DFT results

Compound & Space group & Method & Remark & Result \\
\hline
SnF2 & Cc & r²SCAN+rVV10 shifted to the HSE06 gap & - & refractive index at 589 nm (at 39° from a) 1.91; refractive index at 589 nm (along b) 1.92; refractive index at 589 nm (at 20° from c) 2.00 \\
monoclinic Ir5Rh3Fe2 & No. 12 & r²SCAN & - & mean Bader basin volume (Fe) 9.8 Å³; mean Bader basin volume (Rh) 13.6 Å³; mean Bader basin volume (Ir) 15.4 Å³ \\
monoclinic Pd2RhSc8 & No. 12 & r²SCAN & - & permittivity at 633 nm (ε1) -0.85; permittivity at 633 nm (ε2) 16 \\
Pd2Pt4In2B & I4/mmm & r²SCAN & - & field gradient Vzz (Pd) -4.03 ×10²¹ V/m²; field gradient's asymmetry (Pd) 0.00; quadrupole coupling size (Pd) 64.3 MHz; highest NQR line (Pd) 19.3 MHz; field gradient Vzz (In) -1.87 ×10²¹ V/m²; field gradient's asymmetry (In) 0.00 \\
rhombohedral Sr2AgTlBr6 & No. 146 & r²SCAN+rVV10 & - & hole mass (in the ab plane) 2.4 m_e; hole mass (along c) 1.7 m_e \\
Mg7Ga & P-6m2 & r²SCAN & - & mean Bader basin volume (Mg) 12.1 Å³; mean Bader basin volume (Ga) 46.1 Å³ \\
orthorhombic VAgRb2Se4 & No. 70 & r²SCAN+rVV10 & - & electrons per atom (filled shells, Se 4p) 4.7; band centre from the valence band top (filled shells, Se 4p) -2.08 eV \\
monoclinic Ba2Te3O8 & No. 15 & r²SCAN+rVV10 & - & electrons per atom (filled shells, Ba 5p) 5.9; band centre from the valence band top (filled shells, Ba 5p) -10.08 eV; electrons per atom (filled shells, Te 5s) 1.3; band centre from the valence band top (filled shells, Te 5s) -7.68 eV; electrons per atom (filled shells, Te 5p) 2.0; band centre from the valence band top (filled shells, Te 5p) -3.55 eV \\
monoclinic Pt2Ca3Ba2 & No. 12 & r²SCAN & metallic, and in good metals electrons carry most of the heat & bulk over shear modulus 1.82; longitudinal sound speed 2.54 km/s; transverse sound speed 1.43 km/s; mean sound speed 1.59 km/s; Debye temperature 146 K; minimum lattice thermal conductivity 0.29 W/(m K) \\
monoclinic YS2 & No. 14 & r²SCAN + SOC & - & valence spin splitting 0.00 meV; valence spin splitting coefficient α 0.00 eV Å; conduction spin splitting 0.00 meV; conduction spin splitting coefficient α 0.00 eV Å \\
MgRhCuIn & Pmmm & r²SCAN & - & permittivity at 633 nm (ε1) -0.89; permittivity at 633 nm (ε2) 8.2 \\
rhombohedral CuNi2Ca & No. 160 & r²SCAN & - & resistivity times mean free path along worst axis 29.6 ×10⁻¹⁶ Ω m²; spin polarisation of current 40 % \\